Compound	Space group	System	Method	Total magnetic moment per atom [μ_B/atom]
tetragonal AgNi7	P4/mmm, no. 123	-	DFT (LDA)	0.49
rhombohedral VS2 (vanadium disulfide)	R3m, no. 160	-2.4% uniaxial strain along [1-100]	PBEsol+SOC	0.23